Calculations on Fr2Se2S in Cmc21 with PBEsol yield a bulk modulus K of 11 GPa.
Calculations on CoNi3Al8 in Pm-3m with PET-OMat-S (machine-learned potential) yield a bulk modulus K of 107 GPa.
Calculations on Ca2LaAgF8 in I4/mmm with PBEsol yield a bulk modulus K of 81 GPa.
Calculations on Mg2SnSe4 in I-42m with HSE06 yield a bulk modulus K of 26 GPa.
Calculations on SrSc2In3 in P4/mmm with PBEsol yield a bulk modulus K of 54 GPa.
Calculations on HfCu2Al in P63/mmc with SevenNet-0 (machine-learned potential) yield a bulk modulus K of 150 GPa.
With PBEsol, we obtain for PtB in P-3m1 a bulk modulus K of 228 GPa.
With PBEsol, we obtain for V6PtNi in Pm-3 a bulk modulus K of 228 GPa.
Calculations on ordered AlP0.4As0.2Sb0.4 in R3m with PET-MAD-S 1.6 (machine-learned potential) yield a bulk modulus K of 64 GPa.
With HSE06, we obtain for Ba2MgAl7 in P-4m2 a bulk modulus K of 51 GPa.
With PET-OMat-S+D3(BJ) (machine-learned potential), we obtain for InGa5Se6 in Cm a bulk modulus K of 28 GPa.
Calculations on BaRaPb2F8 in P4/mmm with PET-MAD-S 1.6 (machine-learned potential) yield a bulk modulus K of 65 GPa.
With HSE06, we obtain for Nb2Ni3Co in R-3m a bulk modulus K of 235 GPa.
Calculations on AgZrRuRh in F-43m with PET-OMat-S (machine-learned potential) yield a bulk modulus K of 163 GPa.
Calculations on HfZr2TiN4 in Pmmm with SevenNet-0 (machine-learned potential) yield a bulk modulus K of 269 GPa.
Calculations on ordered Mg0.25Cd0.5Hg0.25Se in I-42m with PBEsol yield a bulk modulus K of 50 GPa.
With PBEsol, we obtain for V2In in I4/mmm a bulk modulus K of 147 GPa.
With PBEsol, we obtain for Ti4SnN2O in P-6m2 a bulk modulus K of 192 GPa.
Calculations on AgAlSnTe4 in I-4 with LDA yield a bulk modulus K of 33 GPa.
With PET-OMat-S (machine-learned potential), we obtain for CaInAlSe4 in I-4 a bulk modulus K of 20 GPa.
Calculations on Rb3Bi3Te2SSe3 in Cm with PET-OMat-S (machine-learned potential) yield a bulk modulus K of 27 GPa.
With PET-MAD-S 1.6 (machine-learned potential), we obtain for Cu2InBTe2Se2 in P1 a bulk modulus K of 63 GPa.
With PBEsol, we obtain for Ga3AlP3N in Amm2 a bulk modulus K of 98 GPa.
Calculations on BeAg2GeS4 in I-4 with PBEsol yield a bulk modulus K of 76 GPa.
Calculations on HfZr2Rh in P4/mmm with PBEsol yield a bulk modulus K of 132 GPa.
Calculations on ordered Fe3Al0.5Ga0.5Ge2 in Immm with PBEsol yield a bulk modulus K of 163 GPa.
With PBEsol, we obtain for ordered Hf0.5Zr1.5P in I4mm a bulk modulus K of 149 GPa.
With PBEsol, we obtain for ordered Sc0.5Ga0.25Al0.25N in I-4 a bulk modulus K of 167 GPa.
Calculations on RbAlO2 in I-42d with MACE-MPA-0 (machine-learned potential) yield a bulk modulus K of 69 GPa.
Calculations on ordered HfSe2I1.5Br0.5 in P1 with rVV10 yield a bulk modulus K of 22 GPa.
Calculations on Hf3Ag2AuZn6 in Immm with PBEsol yield a bulk modulus K of 128 GPa.
Calculations on Rb2BeO2 in Ibam with BEEF-vdW yield a bulk modulus K of 24 GPa.